compound & case & method & remark & result \\
\hline
amorphous Al$_2$O$_3$ with 7.2×10¹⁴ OH/cm² & reaction Mo(CO)6 → Mo(CO)5* + CO at a full inhibitor layer of acetylacetone (enol) (bound by Hacac + OH* → C5H7O2* + H2O; 3.6 per nm²), slab cell with a surface area of 1.11 nm² & HSE06-D3(BJ)//r²SCAN+rVV10 & not checked against measurements; a surface atom is drawn up, over an unknown barrier; one patch of a glass that a learned potential made; the slab has a lower form & reaction energy (from the separated reactants to the adsorbed products) 1.28 eV; reaction energy (from the separated reactants to the separated products) 1.30 eV \\
the aqueous oxidation of the Si-Si bond of Si(OH)3-SiH3 (a cluster model of silicon) by HO2⁻ & 4 further explicit waters, etchant at 1 mol/L, multistep oxidation & LC-ωPBE-D3(BJ)/SMD//B3LYP-D4 & this method missed its lab check; the change with temperature is unreliable & log10 of the Eyring rate per bond in s⁻¹ (80 °C, 1 mol/L of etchant) 2.5 \\
β-Si$_3$N$_4$ & (H$_{\mathrm{i}}$ + O$_{\mathrm{i}}$) complex, N↑ − N↓ equivalent to 1 μB at q = -2 and 0 μB at q = -3, higher-lying local minimum at q = -2 & DD-r²SCAN & one charge is never the lowest (negative U); the pair isn't bound at some charges & mass-weighted displacement ΔQ between the charge states (-2/-3) 1.78 amu^½ Å; largest displacement of an atom between the charge states (-2/-3) 0.39 Å \\
gaseous WClBr⁺ & quartet, cation of: bromochlorotungsten & ωB97X-D3(BJ) & - & Hirshfeld charge on the W atom 0.76 e; Hirshfeld charge on the Cl atom 0.08 e; Hirshfeld charge on the Br atom 0.16 e; Hirshfeld spin population on the W atom 2.96; Hirshfeld spin population on the Cl atom 0.03; Hirshfeld spin population on the Br atom 0.01 \\